With PBEsol ΔSCF on r2SCAN+rVV10 geometries, we obtain for a surface Al atom (bonded to 2 O, and to 2 F of the adsorbate; 0.9 Å above the adsorbate-free surface's top heavy atom) beside the adsorbed product of the step MoF6 → MoF5* + F* on clean α-Al2O3(0001) surface (0.73 nm⁻² coverage) (remark: its lab check passed, but had no case like this; the product may have lower forms) an EB(Al 2p3/2) − EB(substrate Al 2p3/2) of 0.20 eV.

With r2SCAN ΔSCF on r2SCAN+rVV10 geometries, we obtain for a surface Al atom (bonded to 6 Ru and 4 Al, and to Al of the adsorbate; 0.1 Å below the adsorbate-free surface's top heavy atom) beside intact adsorbed AlMe2Cl on clean RuAl(110) (1.00 nm⁻² coverage) (remark: its lab check passed, but had no case like this; at best metastable, as a reacted form is lower) an EB(Al 2p3/2) − EB(substrate Al 2p3/2) of 0.11 eV, an initial-state contribution to the Al 2p3/2 core-level shift relative to the substrate peak of 0.28 eV and a ΔBE_final(Al 2p3/2) vs. substrate peak of -0.17 eV.